According to r2SCAN meta-GGA, Ca2PtN2 (space group Immm) has a magnetic moment of 0.0 Bohr magnetons per atom.